InGaZnO4 in a low-density amorphous state at 5.53 g/cm³, Ga atom (bonded to 4 O; 2.93 Å from the defect) at interstitial H (charge -1; as a hydroxyl; nearest metals Zn at 2.6 Å, In at 2.8 Å, Ga at 2.9 Å, Ga at 2.9 Å and In at 3.1 Å) | LAK on r²SCAN geometries (remark: such values missed their lab check; a learned potential made the glass; it may ionize in a larger cell; metals trap two of the electrons, and in HSE06 such forms are almost never as stable as charge +1) | ⁷¹Ga quadrupole coupling C_Q (eQV_zz/h): -24.9 MHz
a free-standing (111) film of 5 cation layers cut from polar orthorhombic (Pca21) HfO2, polar axis c, with 1 × (Cl⁻ added on the positive face and H⁺ added on the negative face) per 45 Å² cell | r²SCAN on r²SCAN+rVV10 geometries (remark: not checked against measurements; sensitive to the arrangement of H) | electron potential energy in vacuum outside the positive polar surface minus that outside the negative one: 1.42 eV
a-InGaZnO (In:Ga:Zn = 4:2:3), O atom (bonded to 2 In and 1 Ga at 1.83 to 2.17 Å), quenched structure 1, no defects | LAK on r²SCAN geometries (remark: such values missed their lab check; a learned potential made the glass) | oxygen-17 quadrupolar coupling C_Q: 4.30 MHz
indium zinc oxide (amorphous, 1 In per 3 Zn), O atom (bonded to 4 Zn; 3.73 Å from the defect) at interstitial H (charge -1; as H on metal; nearest metals Zn at 1.7 Å, Zn at 1.7 Å, Zn at 2.5 Å, Zn at 2.7 Å and Zn at 2.8 Å) | LAK on r²SCAN geometries (remark: such values missed their lab check; a learned potential made the glass; usually not the lowest form at this charge) | oxygen-17 quadrupolar coupling C_Q: 1.45 MHz
added Mo atom in a-TaB2, largest-void insertion with ionic relaxation, mean of the per-site values | PBEsol on r²SCAN geometries (remark: the same calculation in r2SCAN missed its lab check; a learned potential made the glass; other atoms move most in some hops; single hops understate the barrier to diffusion) | Em of the easiest single hop: 2.82 eV | insertion energy at the transition state of the easiest hop, with respect to bulk Mo: 2.95 eV
CH3N(CH3)CH2C(CH3)O adsorbate on a Ni/Si-terminated NiSi(010) slab (bulk axes b < a < c) | optB88-vdW//rev-vdW-DF2 (remark: the same calculation in rev-vdW-DF2 missed its lab check on binding energies) | ΔG of adsorption at 200 °C and a pressure of 10 Pa, harmonic adsorbate model: -1.30 eV | ΔG of adsorption at 300 °C and a pressure of 10 Pa, harmonic adsorbate model: -0.96 eV | ΔG of adsorption at 400 °C and a pressure of 10 Pa, harmonic adsorbate model: -0.62 eV
SiF3–CH3 + OH⁻(aq) (Si–C cleavage, low-k SiCOH cluster model), 4 additional explicit water molecules, 1 M etchant, associative pathway, not the lowest path found | DLPNO-CCSD(T)/CBS//B3LYP-D4 plus ωB97M-V/SMD solvation (remark: this method missed its lab check) | Gibbs free energy barrier at 25 °C (largest rise from the reactants or any preceding minimum): 144.3 kJ/mol
the Σ61 (954)[-111] symmetric tilt grain boundary in bcc Ta | LAK + Landauer transport (remark: the same calculation in r2SCAN missed its lab check; may depend on the cell's size) | AR: 0.557 fΩ m² | average electron reflection coefficient: 47.8 % | Landauer conductance per unit area: 0.8578 ×10¹⁵ S/m²